Simulation summary

HSE06 gives orthorhombic Al4WMo (Cmmm) a theoretical VBM–CBM gap of 0.00 eV.